Calculated properties

Task: estimate the DFT-r2SCAN result for Sm-type thulium.
Answer: M$_{tot}$ (excl. 4f) 0.00 μB per formula unit

Q: What does DFT-r2SCAN give for FeCo$_{2}$Ir in Fm-3m?
A: The shortest Co–Ir bond length is 2.52 Å and the shortest Fe–Co bond length is 2.52 Å.